Calculated properties

crystal	space group	system	method	remark	result
zinc monoselenide	-	iron substituting for zinc, net magnetization 5 μB (q = +1), 4 μB (q = 0)	DD-r²SCAN	such values missed their lab check	Franck–Condon shift dFC in charge state +1, from the geometry of charge state 0 0.26 eV; HR factor, q = +1, starting at the q = 0 geometry 11; effective harmonic phonon energy of the q = +1 potential energy curve in the +1/0 configuration coordinate diagram 22 meV; Franck–Condon shift dFC in charge state 0, from the geometry of charge state +1 0.27 eV; HR factor, q = 0, starting at the q = +1 geometry 11; effective harmonic phonon energy of the q = 0 potential energy curve in the +1/0 configuration coordinate diagram 23 meV
Al(OH)2(H2O)–OAl(OH)2(H2O) + H3O⁺(aq) (Al–O acid hydrolysis, Al2O3 cluster model)	-	hydrolysis reaction, 3 additional explicit waters, etchant concentration 1 mol/L	ωB97M-V/C-PCM//B3LYP-D4	this method missed its lab check; includes the metal's uptake of water; the metal may hold too few waters; forms with a further bridge, which can be much lower, were left out	free energy of the product complex with respect to the isolated reactants at 25 °C -42.6 kJ/mol
slab model of the orthorhombic Pca21 HfO2 (100) surface (free-standing, 6 cation layers)	-	Ps ∥ c, 1×2 supercell, clean faces, 1 Ce-for-Hf substitution(s) per 51 Å², located in the surface cation layer	r²SCAN+rVV10	not checked against measurements; includes a lasting rearrangement of the host	mean change on doping in the bond vectors of cation layer 1, counted from the face near the dopants 0.59 angstrom; mean change on doping in the bond vectors of cation layer 2, counted from the face near the dopants 0.21 angstrom; mean change on doping in the bond vectors of cation layer 3, counted from the face near the dopants 0.04 angstrom; mean change on doping in the bond vectors of cation layer 4, counted from the face near the dopants 0.02 angstrom; mean change on doping in the bond vectors of cation layer 5, counted from the face near the dopants 0.01 angstrom; mean change on doping in the bond vectors of cation layer 6, counted from the face near the dopants 0.01 angstrom
Si-O bond cleavage of Si(OH)3-OH by aqueous OH⁻	-	associative path, 1 extra explicit water, 1 M etchant	ωB97M-V/C-PCM//B3LYP-D4	this method missed its lab check; with so few waters the barrier may be far off	activation free energy at 25 °C (largest rise from the reactants or any earlier minimum) 42.4 kJ/mol; base-10 logarithm of the per-bond Eyring rate in s⁻¹ at 25 °C and an etchant concentration of 1 mol L⁻¹ 5.4
wurtzite-phase AlN in which 25% of the cations are replaced by magnesium and 25% by hafnium, with the substituents filling neighboring basal cation layers one by one	-	fully relaxed Al24Mg12Hf12N48 supercell, single-domain	GGA-PBEsol	not checked against measurements	stress-form piezoelectric constant (e33) 1.55 C/m2; stress-form piezoelectric constant (e31) -0.50 C/m2; stress-form piezoelectric constant (e15) -0.42 C/m2; thin-film piezoelectric stress constant e31,f (clamped) -1.31 C/m2
hydroxylated monoclinic HfO2(001), with 7.6 bridging OH per nm²	-	band of the bend of OH bonded to two Hf (the lower in wavenumber of 2 such; 3 modes per cell) at the reacting site before the step O-H* + O-MoO2Cl* → (O)2MoO2* + HCl (earlier: MoO2Cl2 binds at O-H and loses Cl as HCl), 1.1 nm² cell	r²SCAN+rVV10	such values missed their lab check in r2SCAN+rVV10	intensity-weighted band center in the harmonic approximation 771 cm⁻¹; harmonic freq. (deuterated, H → D) 582 cm⁻¹
IGZO	No. 160	gold substituting for indium, ordered structural model, uncharged defects at 1 × 10²⁶ m⁻³, orientation-averaged	r²SCAN + T-matrix and Boltzmann transport	this method missed its lab check; the real, disordered material conducts heat much less well	phonon thermal conductivity kph at 300 K for a Casimir length of 20 nm 5.12 W m⁻¹ K⁻¹; phonon thermal conductivity kph at 300 K for a Casimir length of 100 nm 8.72 W m⁻¹ K⁻¹; phonon thermal conductivity kph at 300 K for a Casimir length of 1000 nm 14.4 W m⁻¹ K⁻¹
elementary step AlH2* → AlH* + H* at the Al/Ru-terminated (110) surface of RuAl	-	-	harmonic transition-state theory on r²SCAN+rVV10//rev-vdW-DF2	the same calculation in rev-vdW-DF2 missed its lab check on barriers; the slab's lower magnetic state isn't used	log₁₀ of the forward rate constant kf (s⁻¹) at 200 °C 12.8; log₁₀ of the forward rate constant kf (s⁻¹) at 300 °C 12.9; log₁₀ of the forward rate constant kf (s⁻¹) at 400 °C 13.0; log₁₀(k_−1/s⁻¹), reverse step, per site with θ = 1 for each reacting adsorbate, T = 300 °C 11.4
V_O with added H near the a-HfO2/a-Al2O3 interface	-	z = 1.9 Å into amorphous Al2O3, with z = 0 at interface 1	HSE06	one site in one model; not checked against measurements	hydrogen binding energy with respect to interstitial H 4.6 Å into amorphous Al2O3 (positive = bound), Fermi level at the conduction-band minimum of amorphous HfO2 -1.31 eV
β-Si3N4	P63/m	C on Si's site next to Ge on Si's site, charge +1, spin 1/2, about C1 symmetry, nucleus: C with 3 N at 1.38 to 1.40 Å, part of the defect, 2.55 Å from the atom with the most spin	r²SCAN on HSE06 geometries	in a test radical the isotropic part was over 25% off the all-electron value	carbon-13 contact hyperfine coupling 0.23 MHz; b(¹³C) (where A∥ = a + 2b) 0.77 MHz
layered hexagonal AlN, held flat, with Si substituted on 6.25% of cation sites and 2.08% of cation sites left vacant for charge compensation	-	epitaxially strained to the (0001) plane of the wurtzite phase at -2% biaxial strain, single Al44Si3N48 SQS	r²SCAN	not checked against measurements	lattice parameter a 3.036 angstrom; lattice parameter c 4.608 angstrom
interstitial H near the interface of pseudomorphic Ge on Si(001)	-	6.8 Å from interface 1 into the Si, q = +1: bonded to 2 Si, q = -1: bonded to 1 Si	HSE06	one site in one model; this method missed its lab check	spacing of the (q/q−1) and (q+1/q) charge transition levels, U_eff = ε(q/q−1) − ε(q+1/q), at q = 0 -0.32 eV
zirconium disulphide	No. 164	1T, shear along [1-100] on (0001), with the other stress components fully relaxed	r²SCAN+rVV10	the indices depend on the axes' setting, which may be turned 180° about c from the usual one	small-strain shear modulus 10 GPa
Si(110), with one H on each top Si atom	-	etch step (*Si)(*SiH)2Si(NH2) + HF(g) → (*Si)(*SiH)SiF(NH2) + *SiH2 (HF breaking the Si-Si chain bond), 1.25 nm² cell	HSE06-D3(BJ)//r²SCAN+rVV10 with a CCSD(T) cluster correction	not checked against measurements	E_ads of the reactant (negative if bound) -0.44 eV; E_rxn (product minus isolated reactants) -0.06 eV
H interstitial near the o-HfO2(100)/a-SiO2 interface	-	at a depth of 4.0 Å inside orthorhombic HfO2 measured from interface 2, with 1 O bond(s) in the +1 charge state and 3 Hf bond(s) in the -1 charge state	r²SCAN	one site in one model; the same calculation in HSE06 missed its lab check	ε(+1/-1) − E_VBM (orthorhombic HfO2) 3.17 eV
the transition state of the gas-phase ligand exchange Mo((CH3)3CN)2(N(CH3)2)2 + BH3 → MoH((CH3)3CN)2(N(CH3)2) + BH2N(CH3)2	-	singlet path, step 2 of 2	ωB97X-D3(BJ)	-	separation of the boron and nitrogen atoms between which the reaction forms a bond 1.42 angstrom; MBO(B–N) for the bond formed during the reaction 1.23
solid Fe2(C4H14NSi2)4 (C4H14NSi2 has SMILES C[SiH](C)[N-][SiH](C)C)	-	molecular crystal, space group P-1, 1 formula unit per primitive cell	r²SCAN+rVV10//rev-vdW-DF2	the same calculation in rev-vdW-DF2 missed its lab check on differences between like compounds; melting and decomposition are ignored; the crystal's bond lengths may be wrong, to judge by measurements	log₁₀(P_sat/Pa) at 25 °C -8.7; log₁₀(P_sat/Pa) at 150 °C -0.3; log₁₀(P_sat/Pa) at 200 °C 1.9; log₁₀(P_sat/Pa) at 250 °C 3.7; T_subl at p_sat = 1 Torr 479 K
gaseous SeMe(OSiMe3)	-	name: methyl(trimethylsiloxo)selenium	ωB97M-V without VV10//ωB97X-D3(BJ)	-	μ_tot 1.46 D
hafnium diboride	No. 191	AlB2 prototype, [0001] tensile loading, all other stresses zero	RPBE	-	true tensile stress σ at ε = 30% 53.1 GPa; true tensile stress σ at ε = 32.5% 53.1 GPa; true tensile stress σ at ε = 35% 52.7 GPa; true tensile stress σ at ε = 37.5% 51.9 GPa
alpha-dibismuth triselenide	-	gold substituting for bismuth	r²SCAN+rVV10 with HSE06 band edges	this method missed its lab check	lowest value of q among the stable charge states -2 e
gas-phase dissociative ionization e⁻ + MgCl(NMe2) → MgCl + NMe2⁺ (rearranged) + 2 e⁻	-	-	CCSD(T)//ωB97X-D3(BJ)	not checked against measurements	0 K thermochemical limit for the reaction 8.67 eV
initially bare hexagonal La2O3(0001), after replacing 7.5 O per nm² by 2 F each	-	1.20 nm² cell	r²SCAN+rVV10	a rebuilt layer, which a real surface needn't reach; from a provisional projection	pre-modification mean ICOHP of the back bonds to O that survive, at surface La that becomes bonded to 3 added F -3.70 eV; avg. ICOHP (La–O back bonds, intact), after modification, surface La bound to 3 added F -3.67 eV
near-interface N-Si2 dangling bond in the Si2N2O/Si(001) system	-	0.9 Å into the amorphous Si2N2O from interface 1, total charge +1, reaction: N-H → bare N + H in a nearby bond	HISS	one path at one site in one model; the atom ends bonded to another, not bare; an end point may not be fully relaxed; not checked against measurements	E_final (ref. neutral passivated site + h⁺ at the Si VBM) 1.92 eV
gaseous PtMe2(cod)	-	name: (1,5-cyclooctadiene)dimethylplatinum	G0W0@ωB97X-D3(BJ)//ωB97X-D3(BJ)	not checked against measurements	BE of occupied level 7 (levels counted from the highest, degeneracies grouped) 11.7 eV; BE of occupied level 8 (levels counted from the highest, degeneracies grouped) 12.3 eV; BE of occupied level 9 (levels counted from the highest, degeneracies grouped) 12.6 eV; BE of occupied level 10 (levels counted from the highest, degeneracies grouped) 12.9 eV; BE of occupied level 11 (levels counted from the highest, degeneracies grouped) 13.1 eV; BE of occupied level 12 (levels counted from the highest, degeneracies grouped) 13.2 eV